First-principles data

monoclinic hafnia in P2_1/c, No. 14, Ta_Hf-Sn_Hf, total spin moment of 1 μB in the 0 charge state and 0 μB in the -1 charge state
functional: HISS
remark: one charge is never the lowest (negative U); this method missed its lab check
transition level ε(−/0) measured from the VBM: 4.75 eV
transition level ε(−/0) measured down from the CBM: 1.83 eV